{"compound": "dissociative electron capture by gaseous Ga(O)H to give GaO + H⁻", "method": "PBE0-D3(BJ)//ωB97X-D3(BJ)", "remark": "not checked against measurements", "thermochemical threshold energy at 0 K [eV]": 2.26}
{"compound": "amorphous HfO2 film surface with an areal OH density of 6.7/nm²", "system": "HfCl4 adsorbed on a full inhibitor layer of trimethoxy(phenyl)silane (bound by SiPh(OMe)3 + H* → SiC8H11O2* + CH4O; 2.5 per nm²), less one molecule per cell,, 1.19 nm² cell, gas at 10 Pa", "method": "transition-state theory on r2SCAN+rVV10", "remark": "not checked against measurements; one patch of a glass that a learned potential made; the reference layer relaxed to a lower form; with estimated vibrations", "log10 of the equilibrium fractional coverage by the intact molecule, ignoring reactions (250 °C)": 0.0}
{"compound": "isolated neutral Na–La diatomic system", "system": "lowest electronic state found, relative to the separate atoms", "method": "scalar-relativistic ωB97M-V", "remark": "not checked against measurements", "interaction energy (1.1 Å apart) [eV]": 72.19, "interaction energy (1.2 Å apart) [eV]": 51.65, "interaction energy (1.3 Å apart) [eV]": 37.57, "interaction energy (1.4 Å apart) [eV]": 27.44, "interaction energy (1.5 Å apart) [eV]": 20.03, "interaction energy (1.6 Å apart) [eV]": 14.32}
{"compound": "elementary step Mo(C6H6)* → Mo* + C6H6* on the Si-terminated (112) surface of the tetragonal polymorph of MoSi2", "method": "optB88-vdW//rev-vdW-DF2", "remark": "this method puts whole depositions too far uphill", "reaction energy (each species adsorbed separately) [eV]": 1.58}
{"compound": "SiO2 on the polar faces of 4H-SiC (model 2)", "system": "Si atom (bonded to 4 O at 1.61 to 1.62 Å; 4.7 Å into the amorphous SiO2 from the interface at the C face (000-1) of 4H-SiC) in a stack", "method": "HSE06 ΔSCF", "remark": "atoms' shifts narrowly missed their lab check; one small model of the interface; the frozen core made Si's shifts 12% too large in test molecules; includes this model's interface dipole", "core-level Si 2p binding-energy shift (relative to the mean line inside the 4H-SiC) [eV]": 2.85}
{"compound": "amorphous SiO2 film surface with an areal OH density of 4.1/nm²", "system": "reaction O-H* + BuCN → O-(BuCN·H)* (BuCN = pentanenitrile), 1.45 nm² cell", "method": "ωB97M-V//r2SCAN+rVV10", "remark": "not checked against measurements; one patch of a glass that a learned potential made; the slab has a lower form", "reaction energy (from the separated reactants to the adsorbed products) [eV]": -0.38}
{"compound": "Ir(111), with a quarter layer of O in fcc hollows (2×2)", "system": "Cl atom (bonded to Al, and to Ir of the surface) of intact adsorbed AlMe2Cl, coverage 0.98 per nm²", "method": "PBEsol ΔSCF on r2SCAN+rVV10 geometries", "remark": "not checked against measurements; at best metastable, as a reacted form is lower", "core-level Cl 2p3/2 binding-energy shift (relative to Cl bonded to Al in gaseous AlMe2Cl, after adding the adsorbate-free surface's work function) [eV]": -1.38}
{"compound": "(Zn, Mo) co-doped monoclinic ZrO2 (P21/c) with 3.12% Zn and 3.12% Mo on the cation sites", "system": "stress-free, one quasi-random Zr30ZnMoO64 cell", "method": "r2SCAN+rVV10", "remark": "not checked against measurements", "shortest edge of the pseudocubic cell [Å]": 5.116, "middle edge of the pseudocubic cell [Å]": 5.220, "longest edge of the pseudocubic cell [Å]": 5.280}
{"compound": "pair of bare Ru(0001) and, as its reference, amorphous SiO2 with 4.1 OH/nm²", "system": "initial uptake of (2,4-dimethylpentadienyl)(ethylcyclopentadienyl)ruthenium after the inhibitor bis(dimethylamino)dimethylsilane (100 Pa; a full layer wherever it stays), precursor at 10 Pa", "method": "transition-state theory on r2SCAN+rVV10 (no better than guessing on published processes)", "remark": "this method missed its lab check on sticking probabilities; first steps on ideal surfaces, not a film's selectivity; one patch of a glass that a learned potential made; the slab has a lower form; this approach missed its lab check on selectivity; uptake on Ru(0001) may be too high; uptake on SiO2 is rough", "log10 of the uptake rate on Ru(0001) over that on SiO2 (150 °C)": 12.0, "log10 of the uptake rate on Ru(0001) over that on SiO2 (250 °C)": 8.5, "log10 of the uptake rate on Ru(0001) over that on SiO2 (350 °C)": 6.2}
{"compound": "one Mo atom on free-standing graphene with a six-atom hole (one ring) whose 6 rim atoms each carry one F", "method": "RPBE on r2SCAN+rVV10 geometries", "remark": "not checked against measurements; a trap on the path costs more to leave; the highest hop lies on one face, not in the crossing", "barrier to pass through the sheet from where it lands [eV]": 0.91}
{"compound": "amorphous In-Ga oxide (In:Ga = 2:1)", "system": "O atom (of those within 4 Å) whose 1s level changes most at an O vacancy holding one H (charge +1)", "method": "HSE06 ΔSCF on r2SCAN geometries", "remark": "not checked against measurements; a learned potential made the glass; without the cell's charged background, about 0.2 eV higher per unit of positive charge; some sites include a lasting rearrangement of the glass", "core-level O 1s binding-energy shift (relative to its element's mean in the defect-free film, mean over 5 sites) [eV]": 0.09, "core-level O 1s binding-energy shift (relative to its element's mean in the defect-free film, lowest of 5 sites) [eV]": -0.63, "core-level O 1s binding-energy shift (relative to its element's mean in the defect-free film, highest of 5 sites) [eV]": 0.50}
{"compound": "N2O* on PhEt-covered Ru(0001) (1.3 PhEt nm⁻²)", "system": "1.59 nm² cell, PhEt: ethylbenzene", "method": "rev-vdW-DF2", "shortest bond from adsorbate N to surface Ru [Å]": 1.99, "shortest bond from adsorbate O to surface Ru [Å]": 2.09, "N-N bond length within the adsorbate [Å]": 1.37, "N-O bond length within the adsorbate [Å]": 1.39}
{"compound": "amorphous 5:1:3 indium-gallium-zinc oxide", "system": "In atom (neighbours O at 2.12, 2.13, 2.16, 2.18, 2.23 and 2.39 Å; nearest metal In at 3.08 Å; 4.46 Å from the defect) at an O vacancy (charge +1; the missing O was bonded to 3 In and 1 Zn; nearest metals In at 1.9 Å, In at 2.1 Å, In at 2.7 Å, Zn at 2.7 Å and In at 3.6 Å)", "method": "LAK on r2SCAN geometries", "remark": "a learned potential made the glass; it may ionize in a larger cell; this form is never the stable one in HSE06", "net s spin on the atom (in its PAW sphere) [electrons]": 0.001, "net p spin on the atom (in its PAW sphere) [electrons]": 0.001, "net d spin on the atom (in its PAW sphere) [electrons]": 0.001}
{"compound": "Σ33 (714)[11-2] symmetric tilt grain boundary in CsCl-type RuAl", "method": "r²SCAN", "remark": "not checked against measurements; the work of separation may be too high", "work of separation [J/m²]": 3.61}
{"compound": "Pt", "space_group": "Fm-3m", "system": "F trapped at a vacancy", "method": "RPBE on rescaled r2SCAN geometries", "remark": "not checked against measurements; run without spin, though r2SCAN would give the crystal moments", "log10 of the vacancies per host atom needed to trap half of the F (100 °C)": -34.6, "log10 of the vacancies per host atom needed to trap half of the F (400 °C)": -19.5, "log10 of the vacancies per host atom needed to trap half of the F (800 °C)": -12.6}
{"compound": "pristine W(110)", "system": "reaction RuCp2 → C10H9Ru* + H* (by C-H scission; RuCp2 = bis(cyclopentadienyl)ruthenium), 1.13 nm² cell", "method": "RPBE//r2SCAN+rVV10", "remark": "not checked against measurements", "reaction energy (from the separated reactants to the adsorbed products) [eV]": -1.37}